| crystal | symmetry | theory | remark | formation energy [eV per atom] |
|---|---|---|---|---|
| Ca2Cu2Ge2C | C2/m | HSE | - | -0.01 |
| Zn2ScSbSO5 | P1 | r2SCAN+rVV10 | - | -1.96 |
| PdCo4Ni | P2/m | optB88-vdW | doubtful: it includes the strain energy of another functional's geometry | 0.05 |
| Te4O9 | R-3 | rVV10 | - | -1.06 |
| ordered Cd0.2Hg0.8Te | R3m | GGA-PBEsol | - | -0.19 |
| ZrMoGeS6 | P3m1 | HSE | doubtful: it includes the strain energy of another functional's geometry | -0.75 |
| MoYRa2O6 | Fm-3m | HSE | - | -2.75 |
| ordered Na0.5Li1.5Se | P-4m2 | HSE | doubtful: it includes the strain energy of another functional's geometry | -1.30 |
| ZnAgAuHf | F-43m | PET-OMat-S (machine-learned potential) | - | -0.27 |
| BeGeSb2 | I-42d | AM05 | - | 0.07 |
| ordered Hg0.5Cd0.5S0.5Se0.5 | R3m | PET-MAD-S 1.6 (machine-learned potential) | - | -0.50 |
| Ta2WCo | Fm-3m | RPA@PBEsol | doubtful: it includes the strain energy of another functional's geometry | -0.07 |
| BaTeF6 | Fm-3m | r²SCAN | - | -2.91 |
| ordered CuZn2Ge0.5Si0.5 | P-6m2 | r²SCAN | - | 0.17 |
| Mg2BiAsO6 | Cmcm | LDA | doubtful: it includes the strain energy of another functional's geometry | -2.23 |
| ordered Ta0.5Nb0.5W3 | Cmmm | GGA-PBEsol | - | -0.07 |